Computed values

Within PET-OMat-S (machine-learned potential), tetragonal ScGe$_{2}$TaO$_{8}$ [No. 119] is found to have a bulk elastic modulus of 197 GPa.
Within PET-MAD-S 1.6 (machine-learned potential), ScTeSe [Cm] is found to have a bulk elastic modulus of 51 GPa.
Within DFT-HSE06, SnSi3GeO9 [C2] is found to have a bulk elastic modulus of 113 GPa.
Within DFT-PBEsol, hexagonal AlSc$_{2}$N [No. 194] is found to have a bulk elastic modulus of 112 GPa.
Within DFT-HSE06, rhombohedral VB$_{3}$ [No. 166] is found to have a bulk elastic modulus of 255 GPa.
Within DFT-HSE06, monoclinic AuRbKBr$_{3}$Cl [No. 6] is found to have a bulk elastic modulus of 11 GPa.
tetragonal IrAgSrGe$_{2}$ [No. 119] was studied in PET-OMat-S (machine-learned potential), where its bulk elastic modulus equals 74 GPa.
monoclinic Ir$_{2}$Cr [No. 12] was studied in MACE-MPA-0 (machine-learned potential), where its bulk elastic modulus equals 306 GPa.
Within PET-OMAD-S+D3(BJ) (machine-learned potential), monoclinic MgAu$_{2}$SiSe$_{2}$Te$_{2}$ [No. 5] is found to have a bulk elastic modulus of 39 GPa.
Within DFT-PBEsol, orthorhombic Al$_{6}$AsSb$_{5}$ [No. 25] is found to have a bulk elastic modulus of 56 GPa.
tetragonal Ga$_{3}$SrSi [No. 107] was studied in DFT-PBEsol, where its bulk elastic modulus equals 62 GPa.
Within PET-MAD-S 1.6 (machine-learned potential), tetragonal Pt$_{3}$Nb [No. 123] is found to have a bulk elastic modulus of 194 GPa.